DFT results

Within rev-vdW-DF2, the band of the O-H stretch of OH bonded to Si (2 modes per cell) at the reacting site before the step O-H* + SiH3(NiPr2) → O-SiH3* + HNiPr2 on amorphous SiO2 with 4.1 OH/nm² (1.5 nm² cell) (remark: one small patch, and a learned potential made the glass) is found to have a ⟨d⟩ of the stretching bonds of 0.970 Å. The band of the Si-Si stretch of SiH3 bonded to Si (mixed with the motion of the slab's own bonds; one mode per cell) at the reacting site after the step SiH4(g) → SiH3* + H* (at an adatom and the nearest rest atom (bare Si and bare Si)) on clean Si(111)-2×2 with adatoms (1.5 nm² cell) was studied in DFT (PBEsol) (remark: the product may have lower forms), where its ⟨d⟩ of the stretching bonds equals 2.339 Å.